First-principles data

According to B3LYP, Ga3P2As (space group P3m1, #156) has a calculated smallest direct gap of 2.029 eV.

According to SevenNet-l3i5 (machine-learned potential), Cr2WMoN4 (space group P3m1) (-3% biaxial strain in the (0001) plane, other dimensions held) has a strain-induced change in total energy of 43.84 meV atom⁻¹ and a ⟨σ_∥⟩ (tension positive) of -26.47 GPa.

According to rVV10, TiV3O8 (space group P2/m, #10) has a magnetization M of 0.25 μB/atom.

According to DFT-PBE, GeSi2N4 (space group Pm, #6) (ε_biax = -1.6% in the (100) plane) (remark: doubtful) has a direction-averaged hole mass m_h (harmonic mean) of 9.060 mₑ and a strain-induced change in total energy of 7.983 meV atom⁻¹.